A Re-for-Mg substitution in MgO (N↑ − N↓ equivalent to 3 μB at q = +2 and 2 μB at q = +1) was studied in HISS (remark: such values missed their lab check), where its vertical emission energy for radiative electron capture at charge state +2 equals 2.32 eV, its vertical photoionization energy for electron emission from charge state +1 equals 4.89 eV, its vertical emission energy for radiative hole capture at charge state +1 equals 2.92 eV and its vertical valence-band-to-defect transition energy, initial charge +2 equals 5.49 eV.

The reaction Sc(OCH3)2* + F* + Si(CH3)3(OCH3)(g) → Sc(OCH3)3* + SiF(CH3)3(g) at a top Sc atom (originally bonded to 6 F) on ScF3(100) at its sixfold site (1.62 nm² cell) was studied in RPBE//r2SCAN+rVV10 (remark: not checked against measurements), where its energy of reaction for ligand uptake equals 0.27 eV.

Within r2SCAN+rVV10//rev-vdW-DF2, SiH3SiH2SiH2 adsorbed on Ru/Si-terminated CsCl-type RuSi(110) precovered with 6.2 CO per nm² (slab cell with a surface area of 0.97 nm²) (remark: the same calculation in rev-vdW-DF2 missed its lab check on clean surfaces; an adsorbate has partly split) is found to have a change in adsorption energy relative to the clean surface (positive = weaker binding) of 2.15 eV.

Within HSE06-D3(BJ)//r2SCAN+rVV10 with a CCSD(T) cluster correction, the etch step (*N)2(*NH)Sn(NH2) + HF(g) → (*N)2(*NH)SnF + NH3(g) (HF replacing NH2; Sn in place of the reacting Si atom) on β-Si3N4(0001) with surface group densities of 6.0 nm⁻² for NH2 and 6.0 nm⁻² for NH (A_cell = 1.50 nm²) (remark: not checked against measurements) is found to have an adsorption energy ΔE_ads of the unreacted species (more negative = more strongly bound) of -0.71 eV, a net energy change from isolated reactants to isolated products of -0.53 eV, a final-state energy relative to the separated reactants (products still adsorbed) of -0.74 eV and an E_des of the gaseous product of 0.21 eV.

Mo-site Si at the commensurate tetragonal MoSi2(110)/TiN(111) heterointerface, Ti-terminated on the TiN side (substituting for Mo 1.0 Å from the interface plane, one antisite atom per 0.71 nm², matched at 4:9 surface cells, rotated by 0.1°, TiN strained by 0.9% and 0.6%) was studied in r²SCAN (remark: not checked against measurements; an idealized interface, with no sites tried inside the TiN), where its bulk-to-segregation-site energy difference for the solute, substitutional in bulk MoSi2 as reference (negative = exothermic segregation) equals -2.22 eV.

A vacancy on the Zn sublattice of ZnTe (q = -2, no scattering by free electrons or holes) was studied in r2SCAN + T-matrix and Boltzmann transport (remark: this method missed its lab check on dopants that give free carriers; the defect's scattering is probably a little low; a lower structure may have been missed; this charge state may not be the stable one), where its critical defect concentration for a 10% drop in κL at room temperature equals 1e+19 cm^-3 and its critical defect concentration for a 50% drop in κL at room temperature equals 1.4e+20 cm^-3.

Within ωB97M-V//ωB97X-D3(BJ), the gas-phase dissociation V(OH)(OEt)3⁻ → V(OH)(OEt)2⁻ + OEt (remark: not checked against measurements; a structure keeps a stray imaginary mode) is found to have an energy change on dissociation at 0 K of 3.98 eV.

Within B3LYP-D4/C-PCM, the second transition state in the aqueous oxidation of the Si-C bond of Si(OSiH3)(OH)2-CH3 (a cluster model of a low-k organosilicate) by H2O2 (3 further explicit waters, etchant at 1 mol/L, multistep oxidation; at this point: C-O forms, Si-C breaks and O-O breaks) is found to have an internuclear distance of the scissile Si–C bond to the leaving group of 1.987 angstrom and a magnitude of the imaginary wavenumber of 554 cm⁻¹.

The etch step (*C)2(*CH)CH + HCl(g) → (*C)2CHCl + *CH2 (HCl breaking the C-C dimer bond) on diamond(100)-(2×1), with one H on each dimer atom (1.01 nm² cell) was studied in r2SCAN+rVV10 (remark: the saddle covers only a later part of the step; charges from the smooth valence density), where its net charge of the gas-derived atoms at the transition state from Bader analysis equals -0.56 e.

Within PBEsol ΔSCF on r2SCAN+rVV10 geometries, a Cl atom (bonded to Si of the surface) of reacted MoO2Cl2 (split into ClMoO2 (on Si) and Cl (on Si)) on Si(100)-p(2×2) (clean, buckled dimers) (adsorbed at a surface density of 0.85 × 10¹⁴ per cm²) (remark: not checked against measurements; other products may be lower) is found to have a ΔBE(Cl 2p3/2) vs. Cl bonded to Mo in MoO2Cl2(g) of -2.55 eV.

Within r2SCAN with HSE06 band edges, a Br-for-O substitution in wurtzite BeO (space group P6_3mc) (remark: a charge may not be stable; such peaks were too low in GaN; this method missed its lab check on levels) is found to have a peak emission energy Eem for hole capture at charge 0 (if radiative) of 5.90 eV.

layered hexagonal GaN co-doped with 8.33 cat% Sr and 8.33 cat% Hf, held flat (fully relaxed Ga40Sr4Hf4N48 supercell, one special quasi-random structure) was studied in r2SCAN+rVV10, where its CN_eff(N) equals 3.5 and its mean N bond length equals 1.981 angstrom.

Within HSE06, a vacant N site close to the coherent, pseudomorphic Al0.5Ga0.5N/GaN(0001) interface (in GaN, 4.2 Å from interface 1 (GaN (0001), Ga face, against Al0.5Ga0.5N), 4 Ga neighbours) (remark: one site in one model; this method missed its lab check) is found to have an isotropic Ga-69 hyperfine coupling constant of the atom with the largest spin density, charge state +2 of 78.0 MHz.

A defect pair of a C-for-O substitution and a Sn-for-Hf substitution in m-HfO2 (3-coordinate O site, mean O–Hf bond length 2.08 Å, spin-only moments 0 μB (charge +2) and 1 μB (charge +1), charge +2 in a higher-lying local minimum) was studied in HISS + one-dimensional multiphonon theory with HSE06 coupling (remark: a lower electronic state was found; one charge is never the lowest (negative U); other routes probably dominate; such values missed their lab check badly, and real capture can be far faster), where its direct nonradiative multiphonon electron capture cross section at room temperature, initial charge state +2 equals 7e-24 cm².

An O atom (bonded to 4 Zn; 3.78 Å from the defect) at an O vacancy with one H 4.0 Å away (charge -1; as H on metal; the missing O was bonded to 2 Ga and 2 Zn; the metals nearest to the vacant site are Ga at 1.3 Å, Zn at 1.8 Å, Zn at 2.0 Å, Zn at 3.1 Å and Ga at 3.6 Å) in amorphous InGaZnO_x (In/Ga/Zn molar ratio 1/3/6) was studied in r²SCAN (remark: not checked against measurements; a learned potential made the glass; metals trap two of the electrons, and in HSE06 such forms are almost never as stable as charge +1; includes a lasting rearrangement of the glass; without the cell's charged background, about 0.2 eV higher per unit of positive charge; with the core hole its sign may differ), where its initial-state O 1s core-level binding energy shift relative to the O average in the defect-free film equals -0.03 eV and its defect-induced initial-state shift in the O 1s binding energy of the same atom equals -0.19 eV.

Within r2SCAN+rVV10, the band of the C-H stretch of CH bonded to two C and O (2 modes per cell) at the reacting site after the step O-SiMe3* + [AlMe2(OiPr)]2 → O-Al2Me3(OiPr)2* + SiMe4 (earlier: SiMe3(NMe2) binds at O-H and loses NMe2 as HNMe2) on OH-terminated α-cristobalite SiO2(101) with 4.9 single Si-OH groups per nm² (1.6 nm² per periodic cell) (remark: such values missed their lab check in r2SCAN+rVV10; the product may have lower forms) is found to have an intensity-weighted centroid of the harmonic frequencies of 3015 cm⁻¹, a band position with Morse anharmonic correction of 2884 cm⁻¹ and a ν̃_harm with H replaced by ²H of 2220 cm⁻¹.